PBEsol on r²SCAN+rVV10 geometries gives a slab model of the orthorhombic Pbcn Hf$_{0.5}$Zr$_{0.5}$O$_{2}$ (111) surface (free-standing, 5 cation layers) (top and bottom each with 2 replacement(s) of one O by 2 F per 48 Å² cell, alternating atomic layers of Hf and Zr, (hkl) in the 4.9 × 5.7 × 5.2 Å setting) (remark: not checked against measurements) a surface energy γ (mean of both faces, relative to the crystal and free HF and H2O at 0 K) of -0.22 J/m2, an energy with respect to the bulk monoclinic (P21/c) phase and isolated HF and H$_{2}$O molecules at 0 K of 80.6 meV per cation, a parent-crystal ΔE vs. bulk monoclinic (P21/c) of 146.2 meV per cation and a size of the vacuum-level shift from one face to the other of 0.06 eV.